Simulation summary

| formula | symmetry | system | method | ionization potential (IP) [eV] |
|---|---|---|---|---|
| NaZnMoO$_4$(OH) | Pnma, No. 62 | (100) slab | r2SCAN+rVV10 | 6.90 |
| Pb2Bi2Te3Se2 | P-3m1 | (0001) surface | r2SCAN+rVV10 | 5.63 |
| AsOCl | P2$_1$2$_1$2$_1$, No. 19 | (001) slab | r2SCAN+D4 | 6.66 |
| Cd$_3$Se$_2$S | Cc, No. 9 | (010) slab | r2SCAN+rVV10 | 6.04 |